Simulation summary

Formula, Space group, Theory, Result, observed
B2 TiZn, -, r2SCAN+rVV10, volume 15.1 Å³ per atom, -
Pt3Ag on Re(0001) at 120 °C and −1.5% strain, -, RPBE harmonic vibrations, M-CO stretch of atop CO 436 cm⁻¹; C-O stretch of atop CO 2037 cm⁻¹, -
β-LiPb, Pm-3m, r2SCAN+rVV10, formation energy -0.31 eV per atom, "formation enthalpy = -61.2 kJ/mol (β-brass type, 298 K)"
HoNiIn2, Cmcm, DFT (r2SCAN), formation energy -0.53 eV per atom, -